Calculated properties

Ti$_{2}$PbBaO$_{6}$ (No. 107) by GGA-PBE (remark: doubtful) → m$_{e}$* 0.90 m_0
HfZnSi$_{2}$O$_{7}$ (No. 5) by mBJ → m$_{e}$* 0.68 m_0
hexagonal GeO$_{2}$, +2% biaxial strain in the (0001) plane by LAK → m$_{e}$* 0.40 m_0
Mg$_{2}$Ge$_{2}$N$_{3}$Cl$_{3}$ (No. 146) by GGA-PBEsol → m$_{e}$* 0.38 m_0